We ran B3LYP-D4/C-PCM on the intermediate minimum along the In-N bond cleavage of InCl₂(H₂O)-NHIn(OH)₂(H₂O) (a model cluster of InN) by HF with H₃O⁺ in aqueous solution (3 further explicit waters, etchant at 1 mol/L, its parts already together, a path on which the metal first binds the new group; at this point: with the bond whole and a new group other than water on the metal) and found that its r(In–N_leaving) is 2.162 Å, its In–F distance to the incoming group is 2.085 Å and its angle of the new bond relative to the bond to the leaving group is 111 °.

When the first intermediate in the aqueous oxidation of the In-N bond of InCl₂(H₂O)-NH₂ (a cluster model of InN) by Br₂ (3 further explicit waters, etchant at 1 mol/L, multistep oxidation; at this point: with the bond whole and no new group other than water on the metal) is calculated with B3LYP-D4/C-PCM, the r(In–N_leaving) is 2.262 Å.